Computed values

compound  symmetry  theory  volume [Å³/atom]
NiRhO(AsO4)  C2/c  DFT (r2SCAN)  11.8